Calculated properties

TaWC in P3m1 by r2SCAN+rVV10 => density of states within about 0.2 eV of the Fermi level 0.319 states/eV per atom, mean Fermi velocity 6.957 10⁵ m/s
AuLa (010) in Cmcm, 17.0 Å film by DFT-PBEsol => density of states within about 0.2 eV of the Fermi level 0.926 states/eV per atom
MoTiN (110) in Imma, 4.5 Å film by DFT (LDA) => density of states within about 0.2 eV of the Fermi level 0.975 states/eV per atom
Mo3W2Nb (010) in Cmm2, 9.0 Å film by DFT-r2SCAN => density of states within about 0.2 eV of the Fermi level 0.782 states/eV per atom